crystal, symmetry, case, functional, remark, result
tetragonal TiAl, P4/mmm, "P bound to the Al vacancy, P with 8 Ti and 4 Al neighbors", DFT-r2SCAN, "run without spin, though r2SCAN would give the crystal moments", d_min(P-Ti) 2.77 Å; d_min(P-Al) 2.87 Å; d(P–V_Al) with the vacancy at the nearest ideal Al site 0.00 Å
orthorhombic TiSi2, Fddd, "P bound to the Si vacancy, P with 5 Ti and 9 Si neighbors", DFT-r2SCAN, -, d_min(P-Ti) 2.50 Å; d_min(P-Si) 2.54 Å; d(P–V_Si) with the vacancy at the nearest ideal Si site 0.03 Å